Calculated properties

ordered In$_{0.8}$Ga$_{0.2}$As$_{0.6}$Sb$_{0.4}$ (Cm) by SevenNet-l3i5+D3(BJ) (machine-learned potential) -> elastic Debye temperature 192.6 K
Y2Rh2In (Immm) by HSE06 -> elastic Debye temperature 246.4 K
SnZnLi (F-43m) by PBEsol -> elastic Debye temperature 174.6 K
Sc$_4$AsN$_3$ (Pm-3m) by PBEsol -> elastic Debye temperature 692.9 K
CuRuScMg (F-43m) by PBEsol -> elastic Debye temperature 341.0 K
RhCdTlCl$_6$ (P312) by optB88-vdW -> elastic Debye temperature 147.4 K
MgHfAgZn (F-43m) by PBEsol -> elastic Debye temperature 284.9 K
Hf2V2C3N (Pmmm) by PBEsol -> elastic Debye temperature 654.6 K